Computed values

Q: What does TASK give for BaMnPtO6 [P312]?
A: The largest spin moment on one atom is 2.872 μB.